Simulation summary

r2SCAN+rVV10 gives triclinic C16H18Cs2N4O12V2 (P-1, #2) an O 2p orbital occupancy per atom of 4.8, a centre of gravity of the occupied O 2p states with respect to the top of the valence band of -3.62 eV, a N 2p orbital occupancy per atom of 3.3, a centre of gravity of the occupied N 2p states with respect to the top of the valence band of -4.65 eV, a H 1s orbital occupancy per atom of 0.6 and a centre of gravity of the occupied H 1s states with respect to the top of the valence band of -6.38 eV.
r2SCAN predicts that orthorhombic V12AuGa3 (Pmmm, #47) has a Ga 4p orbital occupancy per atom of 2.8 and a centre of gravity of the occupied Ga 4p states with respect to the Fermi energy of -2.89 eV.
r2SCAN+rVV10 predicts that Ba6P3N (R-3) has a Ba 5p orbital occupancy per atom of 6.0, a centre of gravity of the occupied Ba 5p states with respect to the top of the valence band of -12.92 eV, a P 3p orbital occupancy per atom of 4.8, a centre of gravity of the occupied P 3p states with respect to the top of the valence band of -0.83 eV, a N 2p orbital occupancy per atom of 4.8 and a centre of gravity of the occupied N 2p states with respect to the top of the valence band of -0.53 eV.
r2SCAN gives monoclinic La4CoNi (P21/m, #11) a La 5d orbital occupancy per atom of 2.3, a centre of gravity of the occupied La 5d states with respect to the Fermi energy of -1.50 eV, a La 4f orbital occupancy per atom of 0.2, a centre of gravity of the occupied La 4f states with respect to the Fermi energy of -1.36 eV, a Co 3d orbital occupancy per atom of 7.9 and a centre of gravity of the occupied Co 3d states with respect to the Fermi energy of -1.74 eV.
r2SCAN+rVV10 predicts that LiAgBr3 (Cc) has an Ag 4d orbital occupancy per atom of 9.6, a centre of gravity of the occupied Ag 4d states with respect to the Fermi energy of -3.62 eV, a Br 4p orbital occupancy per atom of 5.5 and a centre of gravity of the occupied Br 4p states with respect to the Fermi energy of -2.20 eV.
r2SCAN+U predicts that rhombohedral ZnNi2IrO6 (R3, #146) has a Zn 3d orbital occupancy per atom of 9.9, a centre of gravity of the occupied Zn 3d states with respect to the top of the valence band of -5.07 eV, a Ni 3d orbital occupancy per atom of 8.2, a centre of gravity of the occupied Ni 3d states with respect to the top of the valence band of -3.07 eV, an Ir 5d orbital occupancy per atom of 6.2 and a centre of gravity of the occupied Ir 5d states with respect to the top of the valence band of -4.74 eV.
r2SCAN+rVV10 gives monoclinic Nb2Se3 (C2/m, #12) a Nb 4d orbital occupancy per atom of 4.2, a centre of gravity of the occupied Nb 4d states with respect to the Fermi energy of -2.75 eV, a Se 4p orbital occupancy per atom of 4.3 and a centre of gravity of the occupied Se 4p states with respect to the Fermi energy of -3.55 eV.
r2SCAN gives orthorhombic VNiPt (Imm2, #44) a V 3d orbital occupancy per atom of 3.9, a centre of gravity of the occupied V 3d states with respect to the Fermi energy of -2.17 eV, a Ni 3d orbital occupancy per atom of 8.8, a centre of gravity of the occupied Ni 3d states with respect to the Fermi energy of -1.86 eV, a Pt 5d orbital occupancy per atom of 8.9 and a centre of gravity of the occupied Pt 5d states with respect to the Fermi energy of -4.35 eV.